Computed values

With r2SCAN, we obtain for Ca7Ag3N2 (Cmmm) an orbital-resolved DOS at E_F for Ca 3d (eV⁻¹ per Ca atom) of 0.45, an orbital-resolved DOS at E_F for Ag 4d (eV⁻¹ per Ag atom) of 0.025 and an orbital-resolved DOS at E_F for N 2p (eV⁻¹ per N atom) of 0.14.